{"compound": "α-Bi2Pd", "system": "initial space group P-1", "method": "r2SCAN+rVV10", "density of states N(E) averaged over approximately E_F ± 0.2 eV [states/eV per atom]": 0.354}
{"compound": "ε-Ti2N", "space_group": "P42/mnm", "system": "-2.4% biaxial strain in the (001) plane", "method": "DFT-PBE", "calculated bandgap [eV]": 0.00}
{"compound": "lead hafnium nitride PbHfN2", "space_group": "No. 129", "method": "DFT (r2SCAN)", "calculated bandgap [eV]": 1.00}
{"compound": "ScNbGa2 intermetallic", "space_group": "No. 47", "method": "RPBE", "mean atomic volume [Å³ per atom]": 18.0}
{"compound": "scandium gallium nitride ScGaN2", "space_group": "No. 166", "method": "rev-vdW-DF2", "elastic-constant Debye temperature T_D [K]": 631.2}
{"compound": "yttrium manganese zinc oxide Y4Mn3ZnO12", "space_group": "No. 2", "method": "DFT (r2SCAN)", "magnetic moment [μB per atom]": 0.55}
{"compound": "titanium ruthenium iron oxide Ti2RuFeO6", "space_group": "No. 146", "system": "uniaxially strained by -2.25% along [11-20], zero transverse strain", "method": "DFT-PBEsol", "average nearest-neighbor distance [angstrom]": 1.918, "minimum distance from Ru to its nearest neighbors [angstrom]": 2.010, "longest Ru bond length in the first coordination shell [angstrom]": 2.079}
{"compound": "FePd3 intermetallic", "space_group": "No. 47", "method": "DFT-PBEsol", "polycrystalline Poisson's ratio ν (Hill average)": 0.341, "speed of sound (longitudinal, polycrystalline) [km/s]": 5.133, "transverse sound velocity v_t of the polycrystalline aggregate [km/s]": 2.520, "elastic-constant Debye temperature T_D [K]": 350.0}
{"compound": "Ta2ZnSn intermetallic", "space_group": "No. 47", "system": "+0.8% (001) biaxial strain", "method": "PET-OMAD-S (machine-learned potential)", "mean atomic volume [Å³ per atom]": 17.6}
{"compound": "sodium tantalum niobium oxide Na2TaNbO6", "space_group": "No. 225", "method": "MACE-MPA-0 (machine-learned potential)", "mean atomic volume [Å³ per atom]": 12.8}
{"compound": "zirconium titanium selenide ZrTiSe4", "space_group": "No. 119", "method": "DFT (r2SCAN)", "density of states N(E) averaged over approximately E_F ± 0.2 eV [states/eV per atom]": 0.144}
{"compound": "cubic barium metatitanate", "experiment": "band gap 3.41 eV (thermal gap from high-temperature equilibrium conductivity (above 600 C), conductivity minimum vs PO2)", "method": "GW (G0W0 from LDA)", "calculated bandgap [eV]": 3.03}
{"compound": "hexagonal Gd2O3", "space_group": "P-3m1", "system": "+2.4% uniaxial strain along [0001]", "method": "DFT-PBE", "magnetic moment [μB per atom]": 2.80}
{"compound": "Mo2Se2TeS", "system": "sheet, +1.5% biaxial strain in its plane", "method": "DFT-PBE", "average nearest-neighbor distance [angstrom]": 2.558, "out-of-plane distance between the outermost atoms [angstrom]": 3.769, "minimum distance from Te to its nearest neighbors [angstrom]": 2.796, "longest Te bond length in the first coordination shell [angstrom]": 2.820}
{"compound": "HfMn6Ga4Al2 intermetallic", "space_group": "No. 71", "method": "DFT-PBE", "enthalpy of formation [eV per atom]": -0.20}
{"compound": "alpha-titanium", "experiment": "a = 2.95, c = 4.65 Å (α (hcp)), density 4.51 g/cm³ (α, hexagonal close-packed, 298 K)", "method": "DFT-PBE", "a-axis length [angstrom]": 2.939, "lattice parameter c [angstrom]": 4.650, "theoretical density [g cm⁻³]": 4.569, "average nearest-neighbor distance [angstrom]": 2.878, "minimum distance from Ti to its nearest neighbors [angstrom]": 2.878, "longest Ti bond length in the first coordination shell [angstrom]": 2.939}